First-principles data

When Ge2 Ni1 Pd2 Pt1 (#115) (on the lattice of Pd2CoNiGe2) is calculated with r2SCAN, the average DOS within approximately ±0.2 eV of the Fermi level is 0.165 states/eV per atom.
When U4Ir4TlIn (P4/m) is calculated with r2SCAN, the average DOS within approximately ±0.2 eV of the Fermi level is 1.228 states/eV per atom, the spin polarisation near the Fermi level is 47.02 % and the largest single-site spin moment (m_max) is 1.821 μ_B.